In in place of one Co atom in the top plane of the ferromagnetic Co(0001) surface, In moves off-site on relaxation by rev-vdW-DF2 (remark: this method missed its lab check on pure metals) → substitution energy of In for Co (In referenced to gas-phase InH₃ minus 3/2 H₂, Co to ferromagnetic bulk Co) -3.00 eV, impurity segregation energy, E(this site) − E(same site type 4.0 Å deep) -2.05 eV
H_fcc/Ru(0001) at θ_H = 1, N atom (in C6H18N3Sn; bonded to 2 C and Sn; one of 2 alike) of reacted Sn(NMe2)4 (split into C6H18N3Sn (on Ru) and C2H7N (with H from the slab, with no bond to the surface)), adsorbate coverage of 0.99 per nm² by r2SCAN on r2SCAN+rVV10 geometries (remark: other products may be lower; a charge-transfer final state, so the main line may lie higher) → Bader charge on N in the core-hole state, including the charge of the hole -1.19 e, change in adsorbate Bader electron population from the ground state to the core-hole state (overestimates electron transfer) 0.64
reaction MoH2Cp2* → MoHCp2* + H* on Mo(110) precovered with 11.4 O per nm², surface cell area 1.75 nm² by harmonic transition-state theory on RPBE//rev-vdW-DF2 (remark: the layer has a lower arrangement that the search missed; the barrier may be far too high, as the path may not begin at the reactant's lowest pose; the layer rearranges into a higher form than its reference, and a lower one may exist; a lower path, on which other bonds change too, may exist; may be too fast, as any rise to the separated fragments isn't counted; the reactant is unbound in this method, so this means little) → log₁₀ of the forward rate constant kf (s⁻¹) at 200 °C -9.5, log₁₀ of the forward rate constant kf (s⁻¹) at 300 °C -5.4, log₁₀ of the forward rate constant kf (s⁻¹) at 400 °C -2.6
isolated neutral Co–Se diatomic system, head-on impact, CM-frame energies, lowest electronic state obtained by scalar-relativistic MP2 (remark: not checked against measurements; less sure, as one determinant describes the pair poorly) → distance of closest approach at 1 eV 1.668 Å, distance of closest approach at 100 eV 0.993 Å
the aqueous conversion of [VO2Cl2(OH)]²⁻ (trigonal bipyramidal, singlet) to [VO2Cl2(OH)(H2O)]²⁻ (octahedral, singlet), balanced by liquid water by ωB97M-V/SMD//B3LYP-D4 with 12 explicit outer waters and a learned potential's vibrations (remark: not checked against measurements; unsure by about 10 kJ/mol) → standard free energy change ΔG° at 25 °C 6.0 kJ mol⁻¹
amorphous In-Ga-Zn oxide (In:Ga:Zn = 2:2:1), Ga atom (bonded to 4 O at 1.81 to 1.87 Å) (the higher in coupling of 2 such), defect-free, quenched sample 3 by r2SCAN with semicore states (remark: such values missed their lab check; a learned potential made the glass) → ⁷¹Ga C_Q -14.4 MHz
zero-bias junction of FE Hf₀.₅Zr₀.₅O₂(001) (Pca2_1) with O-terminated RuO₂(100) on both sides, 8 cation planes thick, ordered alloy, rutile RuO2 strained to fit the film, abrupt single-domain model, polarization counted from cubic fluorite, polarized from bottom to top, with one O vacancy in the outermost layer at the bottom interface, one per 79 Å², neutral cell, planes counted from the interface that the polarization points away from by r2SCAN+rVV10 (remark: not checked against measurements; the film became distorted at an interface) → defect-induced band shift in cation layer 1 with respect to the Fermi level -0.24 eV, defect-induced band shift in cation layer 2 with respect to the Fermi level -0.23 eV, defect-induced band shift in cation layer 3 with respect to the Fermi level -0.21 eV, defect-induced band shift in cation layer 4 with respect to the Fermi level -0.18 eV, defect-induced band shift in cation layer 5 with respect to the Fermi level -0.15 eV, defect-induced band shift in cation layer 6 with respect to the Fermi level -0.11 eV
palladinite (palladium(II) oxide) by optB88-vdW//rev-vdW-DF2 (remark: not checked against measurements; counts from a falsely ferromagnetic state of an element) → Gibbs formation energy at 200 °C under 1 bar O₂, from solid Pd, harmonic phonons -0.375 eV per atom, Gibbs formation energy at 300 °C under 1 bar O₂, from solid Pd, harmonic phonons -0.326 eV per atom, Gibbs formation energy at 400 °C under 1 bar O₂, from solid Pd, harmonic phonons -0.278 eV per atom
gas-phase reaction W(OH)6 → W(OH)5 + OH by a collision-limit estimate on CCSD(T)//PBE0-D3(BJ) (remark: not checked against measurements) → log10 of the upper-bound first-order rate constant (s⁻¹) in the high-pressure limit at 200 °C -16.7, log10 of the upper-bound first-order rate constant (s⁻¹) in the high-pressure limit at 300 °C -10.6, log10 of the upper-bound first-order rate constant (s⁻¹) in the high-pressure limit at 400 °C -6.3
gas-phase formation of Al(CH₃O)F₂ and HF from AlF₃ and CH₃OH by protonolysis by PBE0-D3(BJ)//ωB97X-D3(BJ) → ΔHr(T = 298 K) 40.1 kJ mol⁻¹
non-crystalline Ga-Zn oxide of metal composition Ga:Zn = 1:5, Zn atom (bonded to 4 O; 2.58 Å from the defect) at interstitial H (charge -1; as H on metal; nearest metals Zn at 1.7 Å, Zn at 1.8 Å, Zn at 2.6 Å, Zn at 3.3 Å and Zn at 3.3 Å) by r2SCAN (remark: such values missed their lab check; a learned potential made the glass; usually not the lowest form at this charge) → zinc-67 quadrupolar coupling C_Q -17.2 MHz, quadrupolar asymmetry 0.46
polar orthorhombic (Pca21) Hf0.5Zr0.5O2, (111) film at -1% biaxial strain, one quasi-random Hf16Zr16O64 cell, uniform polarization reversal with the polar and spacer layers swapping roles by r2SCAN+rVV10 → volume per cation at the transition state 33.36 Å^3, computed energy gap (at the transition state) 4.88 eV